DFT results

compound; case; method; remark; isotropic ²⁷Al hyperfine coupling a [MHz]; axial ²⁷Al hyperfine coupling b (A∥ = a + 2b) [MHz]
α-alumina; oxygen–oxygen defect pair (O(i)–O(i)), charge -1, spin 1/2, about C1 symmetry, nucleus: Al with 6 O at 1.84 to 2.04 Å, 1.85 Å from the atom with the most spin; DD-PBE0 on HSE06 geometries; "this charge is never the stable one; the isotropic part lacks core polarization"; -30.9; -0.86
aluminum nitride; substitutional germanium impurity at the nitrogen site (GeN), charge +1, spin 1, about Cs symmetry, nucleus: Al with 4 N at 1.86 to 2.28 Å and 1 Ge at 2.42 Å, 2.42 Å from the atom with the most spin; r2SCAN on HSE06 geometries; the isotropic part lacks core polarization; -4.41; 6.46